amorphous InGaZnO4 with a low mass density of 5.53 g cm⁻³, O atom (bonded to 2 In and 1 Ga; 2.13 Å from the defect) at interstitial H (charge +1; as a hydroxyl; nearest metals In at 2.6 Å, In at 2.6 Å, In at 2.7 Å, Ga at 2.8 Å and Ga at 2.8 Å)
functional: DFT (r2SCAN)
remark: not checked against measurements; a learned potential made the glass; includes a lasting rearrangement of the glass; without the cell's charged background, about 0.2 eV higher per unit of positive charge; with the core hole its sign may differ
initial-state O 1s core-level binding energy shift relative to the O average in the defect-free film: 0.28 eV
change in the atom's initial-state O 1s binding energy on introducing the defect: -0.10 eV